{"compound": "NaCa2Ta3O10", "space_group": "I-4m2, No. 119", "method": "r2SCANh", "cell volume per atom [Å³ per atom]": 13.8}
{"compound": "YPb", "space_group": "I4_1/amd, No. 141", "method": "r2SCAN", "mass per unit volume [g/cm³]": 8.46, "energy relative to competing phases [meV per atom]": 34, "cohesion energy [eV per atom]": 4.13, "Fermi-level density of states [per eV per atom]": 0.77}
{"compound": "InGaSeS", "space_group": "P-3m1, No. 164", "method": "HSE06+D3", "magnetic moment per atom [Bohr magnetons per atom]": 0.00}
{"compound": "Na2MnFeH6", "space_group": "Fm-3m", "method": "PBE", "magnetic moment per atom [Bohr magnetons per atom]": 0.50}
{"compound": "K2NbTlPo4", "space_group": "I-42m, No. 121", "method": "r2SCAN+rVV10", "heat of formation [eV per atom]": -0.55}
{"compound": "Y2FeGa6", "space_group": "Fm-3m, No. 225", "system": "transition: Curie", "method": "PBE linear response", "Curie-Weiss temperature from linear response [K]": 232, "spin-wave bandwidth (linear response) [meV]": 144}
{"compound": "FePO4", "space_group": "Pnma, No. 62", "method": "r2SCAN", "mass per unit volume [g/cm³]": 2.44, "cohesion energy [eV per atom]": 5.32, "experimental value": "FePO4 (phase not stated): density 3.04 g/cm³"}
{"compound": "LuAuTe2", "space_group": "P-3m1", "method": "HSE06", "theoretical energy gap [eV]": 0.49}
{"compound": "Ra3FeO5", "space_group": "I4/mcm", "method": "r2SCAN", "theoretical energy gap [eV]": 0.32}
{"compound": "WReB", "space_group": "P4/mbm, No. 127", "method": "r2SCAN", "heat of formation [eV per atom]": -0.25}
{"compound": "LuHfFe3Ga", "space_group": "P-3m1, No. 164", "method": "r2SCAN", "mass per unit volume [g/cm³]": 10.59, "energy relative to competing phases [meV per atom]": 68, "cohesion energy [eV per atom]": 4.88, "Fermi-level density of states [per eV per atom]": 0.36}
{"compound": "MgS2O7", "space_group": "P2_12_12_1, No. 19", "method": "r2SCAN", "magnetic moment per atom [Bohr magnetons per atom]": 0.00}